Task: estimate the rev-vdW-DF2//r2SCAN+rVV10 result for MoCl5 adsorbed on a full inhibitor layer of aniline (bound by aniline → C6H6N* + H*; 2.7 per nm²), less one molecule per cell, on clean NiSi(010) (Pnma setting, b the shortest axis) (1.13 nm² surface unit cell) (remark: not checked against measurements; includes a rearrangement of the surface; the slab has a lower form).
Answer: molecular adsorption energy (negative if bound) -2.79 eV

Q: What does HSE06-D3(BJ)//r2SCAN+rVV10 give for methoxo(methyl)bis(methylcyclopentadienyl)hafnium adsorbed on a full inhibitor layer of butanethiol (bound by BuSH + OH* → C4H9S* + H2O; 3.3 per nm²) on amorphous HfO2 surface with an OH density of 6.7 nm⁻² (1.19 nm² surface unit cell) (remark: not checked against measurements; one patch of a glass that a learned potential made)?
A: The molecular adsorption energy (negative if bound) is -1.09 eV.

Task: estimate the rev-vdW-DF2//r2SCAN+rVV10 result for MoF6 adsorbed on OH-covered Cu2O(100) (5.6 bridging OH per nm²), a model for native Cu oxide (1.43 nm² surface unit cell) (remark: not checked against measurements; a structure isn't fully relaxed; an electron probably moves on adsorption; the adsorbed molecule is an ion).
Answer: molecular adsorption energy (negative if bound) -1.12 eV

Task: estimate the HSE06-D3(BJ)//r2SCAN+rVV10 result for methylsilane adsorbed on hydrogen-terminated silicon (110) surface with one H atom on each topmost Si (1.25 nm² surface unit cell) (remark: not checked against measurements).
Answer: molecular adsorption energy (negative if bound) -0.28 eV

Task: estimate the optB88-vdW//r2SCAN+rVV10 result for pentakis(dimethylamido)tantalum adsorbed on a full inhibitor layer of butanethiol (bound by BuSH → C4H9* + S* + ½ H2; 2.7 per nm²), less one molecule per cell, on clean tungsten (110) surface (1.48 nm² surface unit cell) (remark: not checked against measurements; the inhibitors move aside, over an unknown barrier).
Answer: molecular adsorption energy (negative if bound) -1.45 eV

Q: What does optB88-vdW//r2SCAN+rVV10 give for MoF6 adsorbed on a full inhibitor layer of acetic acid (bound by AcOH → C2H3O2* + ½ H2; 5.6 per nm²) on clean TiN (100) facet (1.78 nm² surface unit cell) (remark: not checked against measurements; its electronic state is in doubt; the adsorbed precursor is ionized, so this holds only at about one per cell)?
A: The molecular adsorption energy (negative if bound) is -1.64 eV.

Task: estimate the rev-vdW-DF2//r2SCAN+rVV10 result for tetrakis(dimethylamido)hafnium adsorbed on a full inhibitor layer of ethanol (bound by EtOH + OH* → C2H5O* + H2O; 4.7 per nm²) on amorphous Ta2O5 surface with an OH density of 4.7 nm⁻² (1.27 nm² surface unit cell) (remark: not checked against measurements; one patch of a glass that a learned potential made; the slab has a lower form).
Answer: molecular adsorption energy (negative if bound) -0.99 eV

Q: What does HSE06-D3(BJ)//r2SCAN+rVV10 give for HfCl4 adsorbed on a full inhibitor layer of methanesulfonic acid (bound by MeSO3H + OH* → CH3SO3* + H2O; 3.4 per nm²) on amorphous SiO2 with 4.1 OH per nm² (1.45 nm² cell) (remark: not checked against measurements; one patch of a glass that a learned potential made; the slab has a lower form)?
A: The molecular adsorption energy (negative if bound) is -1.39 eV.

Task: estimate the rev-vdW-DF2//r2SCAN+rVV10 result for RuO4 adsorbed on a full inhibitor layer of CF3COOH (bound by CF3COOH → C2O2F3* + ½ H2; 6.3 per nm²), less one molecule per cell, on clean ruthenium (0001) surface (1.57 nm² surface unit cell) (remark: not checked against measurements; it binds more strongly between the inhibitors).
Answer: molecular adsorption energy (negative if bound) -0.18 eV

Q: What does r2SCAN+rVV10 give for isopropoxodimethylaluminium adsorbed on a full inhibitor layer of acetylacetone (enol) (bound by Hacac + OH* → C5H7O2* + H2O; 3.6 per nm²) on amorphous Al2O3 surface with an OH density of 7.2 nm⁻² (1.11 nm² surface unit cell) (remark: not checked against measurements; one patch of a glass that a learned potential made; the slab has a lower form)?
A: The molecular adsorption energy (negative if bound) is -1.62 eV.

Q: What does HSE06-D3(BJ)//r2SCAN+rVV10 give for tetrakis(dimethylamido)hafnium adsorbed on a full inhibitor layer of butylphosphonic acid (bound by BuPO3H2 + OH* → PC4H10O3* + H2O; 4.5 per nm²) on hydroxylated (-111) surface of monoclinic ZrO2, with 4.5 bridging OH groups per nm² (1.33 nm² surface unit cell) (remark: not checked against measurements; the reference layer relaxed to a lower form)?
A: The molecular adsorption energy (negative if bound) is -0.74 eV.

Task: estimate the r2SCAN+rVV10 result for MoO2Cl2 adsorbed on a full inhibitor layer of 3-hexyne (bound by hexyne → C6H9* + ½ H2; 3.3 per nm²) on clean molybdenum (110) surface (1.54 nm² surface unit cell) (remark: not checked against measurements; the adsorbed precursor is ionized, so this holds only at about one per cell).
Answer: molecular adsorption energy (negative if bound) -0.68 eV